Simulation summary

With r²SCAN, we obtain for HfPdSi [F-43m] a min. optical phonon freq. at Γ (imag. as negative) of 197.7 cm⁻¹. Calculations on C15 CaNi2 [Fd-3m] with GGA-PBE yield a heat of formation of -0.2 eV/atom. Calculations on ordered Mg0.5Zn0.5O [R-3m] (+4.5% isotropic strain within the (0001) plane) with PBE+D3(BJ) yield an E(ε) − E(0) of 39.99 meV/atom and a ⟨σ_∥⟩ (tension positive) of 13.36 GPa. Calculations on BeZnS2 [P-4m2] (-1.2% [001] uniaxial strain) with GGA-PBE (remark: doubtful) yield an electron effective mass m* of 0.42 mₑ.